Simulation summary

formula & symmetry & experiment & method & result \\
\hline
Ta$_{2}$V$_{3}$Fe intermetallic & R-3m, no. 166 & - & r2SCAN & density 11.03 g/cm³; mean distance to the nearest neighbour 2.593 Å; lattice constant a 4.990 Å; lattice constant c 11.95 Å; mean distance from the Fe site to its 6 nearest neighbours 2.458 Å \\
Bi4SSeTe4 & Cm & - & r²SCAN+D3(BJ) & density 7.498 g/cm³; mean distance to the nearest neighbour 2.972 Å; lattice constant a 20.40 Å; lattice constant b 4.290 Å; lattice constant c 7.431 Å; β of the conventional cell 97.02 ° \\
Co$_{4}$Ni$_{6}$CuAg intermetallic & I4/mmm, no. 139 & - & r2SCAN & density 9.384 g/cm³; mean distance to the nearest neighbour 2.452 Å; lattice constant a 3.526 Å; lattice constant c 21.62 Å; mean distance from Cu to its 12 nearest neighbours 2.593 Å; mean distance from Ag to its 12 nearest neighbours 2.593 Å \\
BaPbZnO2Br2 & Cm & - & r2SCAN & density 6.089 g/cm³; mean distance to the nearest neighbour 2.363 Å; lattice constant a 11.70 Å; lattice constant b 4.093 Å; lattice constant c 8.024 Å; β of the conventional cell 121.4 ° \\
Cr$_{3}$Bi$_{2}$ intermetallic & R-3m, no. 166 & - & r2SCAN & density 10.31 g/cm³; mean distance to the nearest neighbour 2.445 Å; lattice constant a 5.846 Å; lattice constant c 18.73 Å; mean distance from the Cr site to its 11 nearest neighbours 2.783 Å \\
sodium lithium strontium telluride (NaLi$_{3}$Sr$_{2}$Te$_{4}$) & Cm, no. 8 & - & r2SCAN & density 3.985 g/cm³; mean distance to the nearest neighbour 2.963 Å; lattice constant a 17.62 Å; lattice constant b 4.742 Å; lattice constant c 8.226 Å; β of the conventional cell 117.8 ° \\
Al$_{2}$IBr & C2/m, no. 12 & - & rVV10 & density 3.020 g/cm³; mean distance to the nearest neighbour 2.623 Å; lattice constant a 9.237 Å; lattice constant b 4.791 Å; lattice constant c 13.46 Å; β of the conventional cell 105.6 ° \\
Pt5Ag4 & I4/mmm & - & r2SCAN & density 16.26 g/cm³; mean distance to the nearest neighbour 2.807 Å; lattice constant a 8.563 Å; lattice constant c 3.920 Å; mean distance from Pt to its 12 nearest neighbours 2.824 Å \\
strontium tungsten oxide (Sr$_{3}$W$_{2}$O$_{9}$) & R-3m, no. 166 & - & r2SCAN & density 7.154 g/cm³; mean distance to the nearest neighbour 2.046 Å; lattice constant a 5.557 Å; lattice constant c 20.17 Å; mean distance from Sr to its 12 nearest neighbours 2.778 Å \\
CsRbKIrBr6 & F-43m & - & HSE06 & density 4.342 g/cm³; mean distance to the nearest neighbour 2.853 Å; lattice constant a 11.24 Å; mean distance from Cs to its 12 nearest neighbours 3.988 Å; mean distance from Rb to its 12 nearest neighbours 3.988 Å \\
TaMo2Pt & Ama2 & - & r2SCAN & density 14.66 g/cm³; mean distance to the nearest neighbour 2.579 Å; lattice constant a 5.004 Å; lattice constant b 7.173 Å; lattice constant c 7.167 Å; mean distance from the Ta site to its 14 nearest neighbours 2.937 Å \\
Ag$_{2}$ZnSiTe$_{4}$ & I-42m, no. 121 & - & r2SCAN & density 5.678 g/cm³; mean distance to the nearest neighbour 2.622 Å; lattice constant a 6.085 Å; lattice constant c 12.95 Å; mean distance from Ag to its 4 nearest neighbours 2.766 Å \\
beryllium mercury magnesium telluride (BeHgMgTe$_{3}$) & Imm2, no. 44 & - & HSE06 & density 5.669 g/cm³; mean distance to the nearest neighbour 2.647 Å; lattice constant a 4.331 Å; lattice constant b 4.361 Å; lattice constant c 19.13 Å; mean distance from the Mg site to its 4 nearest neighbours 2.771 Å \\
CdPbPAs & I2$_{1}$2$_{1}$2$_{1}$, no. 24 & - & r2SCAN & density 6.196 g/cm³; mean distance to the nearest neighbour 2.615 Å; lattice constant a 6.074 Å; lattice constant b 6.149 Å; lattice constant c 12.21 Å; mean distance from the Pb site to its 4 nearest neighbours 2.675 Å \\
Li2CdSnSe4 & I-42m & Li2CdSnSe4 (orthorhombic): density = 4.511 g/cm³ (calculated from X-ray cell) & HSE06 & density 4.448 g/cm³; mean distance to the nearest neighbour 2.556 Å; lattice constant a 5.927 Å; lattice constant c 11.92 Å; mean distance from Se to its 4 nearest neighbours 2.573 Å \\